Calculated properties

Mo3O5 [P21/c] | r2SCAN+U | ρ 6.49 g/cc | E$_{hull}$ (compound itself excluded from the hull) 49 meV/atom
LiPN2 [I-42d] | r2SCAN+rVV10 | ρ 2.97 g/cc | E$_{hull}$ (compound itself excluded from the hull) -216 meV/atom | atomisation energy per atom 4.70 eV per atom
Nd$_2$Tb$_4$O$_8$(O$_2$) [C2/m, no. 12] | r²SCAN | ρ 7.97 g/cc
Co$_3$B$_2$ [P6$_3$/mmc, no. 194] | r²SCAN | ρ 7.62 g/cc | E$_{hull}$ (compound itself excluded from the hull) 209 meV/atom | atomisation energy per atom 5.33 eV per atom | total DOS at the Fermi energy 0.54 per eV per atom
Sc$_8$N$_5$ [R$\bar{3}$m, no. 166] | r²SCAN | ρ 3.77 g/cc | E$_{hull}$ (compound itself excluded from the hull) 28 meV/atom | atomisation energy per atom 5.99 eV per atom | total DOS at the Fermi energy 0.48 per eV per atom
Mg$_7$Sc$_5$Ti$_6$S$_{24}$ [P$\bar{3}$m1, no. 164] | r²SCAN | ρ 2.79 g/cc | atomisation energy per atom 4.90 eV per atom | total DOS at the Fermi energy 0.082 per eV per atom
AgAl$_3$O$_5$ [P$\bar{1}$, no. 2] | r²SCAN | ρ 4.99 g/cc | E$_{hull}$ (compound itself excluded from the hull) 41 meV/atom | atomisation energy per atom 5.86 eV per atom
TiSnO$_4$ [P2$_1$/c, no. 14] | r2SCAN+rVV10 | ρ 5.71 g/cc | atomisation energy per atom 5.92 eV per atom